Calculated properties

crystal & symmetry & method & result \\
\hline
hexagonal B2Os3U & P6/mmm, hexagonal & DFT (r2SCAN) & modulus of rigidity (G) 166 GPa; elastic modulus 420 GPa; Poisson ratio 0.26; calculated density 17.5 g cm⁻³; inverse volume compressibility 294 GPa; elastic anisotropy index Aᵁ 0.01 \\
cubic Ge4Ru4Sr3 & I-43m, cubic & DFT (r2SCAN) & 450 nm reflectance 38 %; 550 nm reflectance 42 %; 633 nm reflectance 42 %; 650 nm reflectance 40 % \\